Simulation summary

Compound; System; Functional; Remark; Result
amorphous oxide of Ga and Zn in the atomic ratio 1:1; "Ga atom (bonded to 4 O; 3.84 Å from the defect) at an O vacancy (charge +2; the missing O was bonded to 1 Ga and 3 Zn; nearest metals Ga at 2.1 Å, Zn at 2.2 Å, Zn at 2.3 Å, Zn at 2.4 Å and Zn at 3.7 Å)"; HSE06 on r2SCAN geometries; "such values missed their lab check; a learned potential made the glass"; ⁷¹Ga quadrupolar coupling constant C_Q 21.1 MHz
regular-density glassy SiO₂ (structure created by bond switching); reaction Si-O + H2 → Si-H + H-O of one molecule with one Si-O bond, one representative site, d(Si–O) = 1.61 Å, ∠Si–O–Si = 146°, attacked Si bound to 4 O, leaving O to 2 Si; r2SCAN+rVV10; "this method missed its lab check on reaction energies; the glass is a bond-switching model"; E(product) − E(empty glass) − E(free molecule) 1.57 eV
amorphous oxide of In and Zn in the atomic ratio 5:1; "O atom (bonded to 4 In; 2.85 Å from the defect) at an O vacancy holding one H (charge +1; as H on metal; the missing O was bonded to 3 In; nearest metals In at 2.1 Å, In at 2.3 Å, In at 2.4 Å, Zn at 3.1 Å and In at 3.8 Å)"; DFT (r2SCAN); "such values missed their lab check; a learned potential made the glass"; "¹⁷O quadrupole coupling constant (C_Q) 2.66 MHz; EFG asymmetry parameter η 0.24"
H interstitial in amorphous In-Ga-Sn-Zn-O with atomic ratio In:Ga:Sn:Zn = 2:1:1:2; averaged over all O with 3 In and 1 Zn nearest neighbours; DFT (r2SCAN); "a learned potential made the glass; not checked against measurements"; energy relative to the average O site, charge +1 0.00 eV
F-43m SiGe containing 3.7×10²⁰ cm⁻³ of Mn_Ge defects (1.56% of Ge sites); periodically doped ordered alloy, neutral impurities, r2SCAN cell parameters from before doping, excluding SOC; TASK on r2SCAN geometries; "not checked against measurements; its carriers are neither clearly free nor bound"; "E_C(doped) − E_C(undoped) with the host cores aligned 0.018 eV; Bloch character retained by the conduction band edge 93 %; Mn character at the bottom of the conduction band 6.6 %; conduction-band-edge spin splitting ΔE_c (minority − majority) -0.065 eV"
B-Nb₂O₅; interstitial N atom; DD-RSH-CAM; "a lower state may be missing; the guest may have taken a host atom's site; an unsure finite-size correction; this method missed its lab check"; "(3+/5+) CTL above the VBM 2.87 eV; (3+/5+) CTL below the CBM 1.95 eV"
third transition state in the aqueous cleavage of the Si-H bond of Si(OSiH3)3-H (a cluster model of silicon's native oxide) by OH⁻; "3 further explicit waters, etchant at 1 mol/L, associative path; at this point: H transfer"; ωB97M-V/SMD//B3LYP-D4; -; "q_IAO(central Si) 1.91 e; net atomic charge of the leaving H from IAO population analysis -0.45 e"
amorphous HfO₂ with an OH coverage of 6.7 nm⁻²; etch step *Hf + *OH + HF(g) + NH3(g) → *Hf-F + H2O(g) + NH3(g) (HF turning OH into H2O, with NH3 as the proton's relay), cell area 1.19 nm²; RPBE//r2SCAN+rVV10; "not checked against measurements; a better way to the gas may need less; a higher saddle may lie on the way; one patch of a glass that a learned potential made; the saddle covers only a later part of the step"; effective barrier including desorption, defined as the largest rise from any state to a later state 0.93 eV